Computed values

1. BaPb2I6 (R-3m, rhombohedral): r2SCAN+rVV10 lattice parameter a 4.735 Å, lattice parameter c 62.81 Å, density ρ 5.364 g cm⁻³, mean NN distance 3.307 Å
2. HfZr2Rh6Ga3 (Immm), at 5 GPa: DFT (r2SCAN) lattice parameter a 4.183 Å, b 6.896 Å, lattice parameter c 12.54 Å, density ρ 10.90 g cm⁻³, mean NN distance 2.701 Å, minimum distance from Ga to its nearest neighbors 2.696 Å